Computed values

We ran Boltzmann transport with scattering in proportion to the density of states (r2SCAN's bands fitted to HSE06's, with spin-orbit coupling) on H4 Pd1 Sr2 in Pnma (temperature: 600, bands: hse06, doping: 20) and found that its Seebeck coefficient α with DOS-proportional scattering at an n-type carrier density of 10²⁰ cm⁻³ and 600 K is -224 μV/K and its thermoelectric power for 10²⁰ holes/cm³ at 600 K in the DOS scattering model is 182 μV/K. We ran Boltzmann transport with scattering in proportion to the density of states (r2SCAN's bands fitted to HSE06's, with spin-orbit coupling) on As2 Cu3 K2 Na1 in R-3m (temperature: 600, bands: hse06, doping: 20) and found that its Seebeck coefficient α with DOS-proportional scattering at an n-type carrier density of 10²⁰ cm⁻³ and 600 K is -151 μV/K and its thermoelectric power for 10²⁰ holes/cm³ at 600 K in the DOS scattering model is 351 μV/K. We ran Boltzmann transport with scattering in proportion to the density of states (r2SCAN's bands fitted to HSE06's, with spin-orbit coupling) on lithium hydride in P6<sub>3</sub>/mmc (temperature: 600, bands: hse06, doping: 20) and found that its Seebeck coefficient α with DOS-proportional scattering at an n-type carrier density of 10²⁰ cm⁻³ and 600 K is -182 μV/K and its thermoelectric power for 10²⁰ holes/cm³ at 600 K in the DOS scattering model is 296 μV/K. We ran scattering in proportion to the density of states in r2SCAN with spin-orbit coupling on Ba1 Li1 P1 in P6<sub>3</sub>/mmc (temperature: 600, doping: 20) and found that its Seebeck coefficient α with DOS-proportional scattering at an n-type carrier density of 10²⁰ cm⁻³ and 600 K is -181 μV/K and its thermoelectric power for 10²⁰ holes/cm³ at 600 K in the DOS scattering model is 124 μV/K. When β-As2Te3 in R-3m (temperature: 600, doping: 20) is calculated with scattering in proportion to the density of states in r2SCAN with spin-orbit coupling, the Seebeck coefficient α with DOS-proportional scattering at an n-type carrier density of 10²⁰ cm⁻³ and 600 K is -11 μV/K and the thermoelectric power for 10²⁰ holes/cm³ at 600 K in the DOS scattering model is 24 μV/K. When rock-salt lead telluride in Fm-3m (temperature: 600, bands: hse06, doping: 20) is calculated with Boltzmann transport with scattering in proportion to the density of states (r2SCAN's bands fitted to HSE06's, with spin-orbit coupling), the Seebeck coefficient α with DOS-proportional scattering at an n-type carrier density of 10²⁰ cm⁻³ and 600 K is -9 μV/K and the thermoelectric power for 10²⁰ holes/cm³ at 600 K in the DOS scattering model is 26 μV/K. When Sc2CCl2 in R-3m (temperature: 600, doping: 20) is calculated with scattering in proportion to the density of states in r2SCAN with spin-orbit coupling, the Seebeck coefficient α with DOS-proportional scattering at an n-type carrier density of 10²⁰ cm⁻³ and 600 K is -281 μV/K and the thermoelectric power for 10²⁰ holes/cm³ at 600 K in the DOS scattering model is 298 μV/K. We ran scattering in proportion to the density of states in r2SCAN with spin-orbit coupling on SrAlSiH in P3m1 (temperature: 600, doping: 20) and found that its Seebeck coefficient α with DOS-proportional scattering at an n-type carrier density of 10²⁰ cm⁻³ and 600 K is -198 μV/K and its thermoelectric power for 10²⁰ holes/cm³ at 600 K in the DOS scattering model is 118 μV/K. We ran Boltzmann transport with scattering in proportion to the density of states (r2SCAN's bands fitted to HSE06's, with spin-orbit coupling) on B1 sodium hydride (temperature: 600, bands: hse06, doping: 20) and found that its Seebeck coefficient α with DOS-proportional scattering at an n-type carrier density of 10²⁰ cm⁻³ and 600 K is -202 μV/K and its thermoelectric power for 10²⁰ holes/cm³ at 600 K in the DOS scattering model is 389 μV/K. We ran Boltzmann transport with scattering in proportion to the density of states (r2SCAN's bands fitted to HSE06's, with spin-orbit coupling) on LuCuTe2 in P3m1 (temperature: 600, bands: hse06, doping: 20) and found that its Seebeck coefficient α with DOS-proportional scattering at an n-type carrier density of 10²⁰ cm⁻³ and 600 K is -292 μV/K and its thermoelectric power for 10²⁰ holes/cm³ at 600 K in the DOS scattering model is 70 μV/K. We ran Boltzmann transport with scattering in proportion to the density of states (r2SCAN's bands fitted to HSE06's, with spin-orbit coupling) on Cu1 Te2 Y1 in P3m1 (temperature: 600, bands: hse06, doping: 20) and found that its Seebeck coefficient α with DOS-proportional scattering at an n-type carrier density of 10²⁰ cm⁻³ and 600 K is -218 μV/K and its thermoelectric power for 10²⁰ holes/cm³ at 600 K in the DOS scattering model is 70 μV/K. We ran scattering in proportion to the density of states in r2SCAN with spin-orbit coupling on H1 Mg1 Sb1 Sr1 in P3m1 (temperature: 600, doping: 20) and found that its Seebeck coefficient α with DOS-proportional scattering at an n-type carrier density of 10²⁰ cm⁻³ and 600 K is -161 μV/K and its thermoelectric power for 10²⁰ holes/cm³ at 600 K in the DOS scattering model is 85 μV/K.